| formula | symmetry | case | functional | remark | result |
|---|---|---|---|---|---|
| 4H-SiC | P63mc | vacancy of C next to interstitial H, in its lowest form at each charge | DD-r2SCAN | not checked against measurements | lowest principal value of the force dipole tensor at defect charge q = 0 (positive when it dilates the crystal) -12.6 eV; intermediate eigenvalue of the elastic dipole tensor in charge state 0 (positive for lattice expansion) 7.7 eV; largest eigenvalue of the defect force-dipole tensor at charge 0 (positive when the defect expands the lattice) 11.4 eV |
| wurtzite aluminum nitride | - | hydrogen at an interstitial site paired with lithium replacing aluminum, most stable configuration of each charge state | HSE06 | the spin is unsure; not checked against measurements | lowest of the three principal elastic dipole components, charge +1, Fermi level pinned to the VBM (positive = lattice dilation) 4.8 eV; intermediate principal value of the force dipole tensor (elastic dipole, positive for dilation of the crystal) in the +1 charge state, EF at the valence band top 5.4 eV; elastic dipole tensor, max. principal value (q = +1, EF at VBM, > 0 for expansion) 15.1 eV |